{"compound": "HfC/GaP (110) Schottky contact", "method": "r²SCAN", "interface energy E_int [J/m2]": 1.07}